crystal & symmetry & system & functional & result \\
\hline
ZrTi$_2$Ga & Cmcm, #63 & compare: mixture & DFT-LDA & V$_{LDA}$ 17.18 Å3/atom; E$_f$ (LDA) -0.349 eV atom⁻¹; highest LDA on-site magnetic moment 0.00 μ_B \\
Ba$_3$Nb$_8$O$_{13}$ & I4/mmm, #139 & compare: mixture & DFT-LDA & V$_{LDA}$ 13.28 Å3/atom; E$_f$ (LDA) -2.803 eV atom⁻¹ \\
Ba$_4$Al$_2$Hf$_2$O$_{11}$ & P6$_3$/mmc, #194 & compare: mixture & DFT-LDA & V$_{LDA}$ 13.87 Å3/atom; E$_f$ (LDA) -3.491 eV atom⁻¹ \\
BaLa$_2$MgO$_5$ & I4/mcm, #140 & compare: mixture & DFT-LDA & V$_{LDA}$ 14.64 Å3/atom; E$_f$ (LDA) -3.357 eV atom⁻¹ \\
HfIrSn & P-62m, #189 & compare: structure & DFT-LDA & V$_{LDA}$ 18.22 Å3/atom; E$_f$ (LDA) -0.713 eV atom⁻¹ \\